- In-Ga-Zn oxide (amorphous, 1:4:1 metal atomic ratio), 12 Zn atoms, defect-free quenched configuration #3: DFT (r2SCAN) (remark: not checked against measurements; a learned potential made the glass) mean Zn 1s core-level binding-energy shift in the initial-state approximation for the 9 sites bonded to 4 O, with respect to the mean of all Zn sites 0.04 eV, mean Zn 1s core-level binding-energy shift in the initial-state approximation for the 3 sites bonded to 5 O, with respect to the mean of all Zn sites -0.13 eV